Simulation summary

When an YInO3(10-10) (P6_3cm)/ScPtSb(100) (F-43m) junction is calculated with r2SCAN+rVV10 with HSE06 band edges, the valence-band edge of YInO3 above that of ScPtSb is -3.35 eV and the conduction-band edge of YInO3 above that of ScPtSb is -0.551 eV.